Simulation summary

S at the Σ3 symmetric tilt GB (coherent twin, plane (112), axis [1$\bar{1}$0]) in bcc W, 1.36 solute atoms per nm² by RPBE (remark: the same calculation in r2SCAN missed its lab check) -> segregation energy at the most stable site, relative to the most stable site in bulk W (negative = bound) -0.56 eV